According to DFT (r2SCAN), an O atom (bonded to 2 In and 2 Zn; 2.70 Å from the defect) at an O vacancy (charge 0; the missing O was bonded to 3 In and 1 Zn; nearest metals Zn at 1.6 Å, In at 1.6 Å, In at 2.3 Å, In at 2.5 Å and Ga at 3.6 Å) in amorphous InGaZnO4 (remark: not checked against measurements; a learned potential made the glass; with the core hole its sign may differ) has an O 1s XPS binding energy shift (initial-state approximation) referenced to the mean of all O sites in the defect-free film of 0.54 eV and an initial-state contribution to the O 1s binding energy shift, referenced to the same atom with no defect present of 0.18 eV. According to transition-state theory on HSE06-D3(BJ)//r2SCAN+rVV10, the reaction [C5H13O2Si]* + Mo(cht)(CO)3 → [C5H13O2Si]Mo(cht)(CO)2* + CO (Mo(cht)(CO)3 = tricarbonyl(cycloheptatriene)molybdenum) at a full inhibitor layer of trimethoxy(propyl)silane (bound by Si(nPr)(OMe)3 + H* → SiC5H13O2* + CH4O; 2.8 per nm²), less one molecule per cell, on OH-terminated amorphous SiO₂ (4.1 OH nm⁻²) (supercell area 1.45 nm², p_gas = 10 Pa) (remark: not checked against measurements; from a constrained structure, not a true saddle; one patch of a glass that a learned potential made; the constraint may raise the top; the slab has a lower form; with estimated vibrations) has a log10 of the site-normalized net reaction rate in s⁻¹ at 150 °C, with competing channels neglected of -16.3, a log10 of the site-normalized net reaction rate in s⁻¹ at 250 °C, with competing channels neglected of -13.4 and a log10 of the site-normalized net reaction rate in s⁻¹ at 350 °C, with competing channels neglected of -11.5.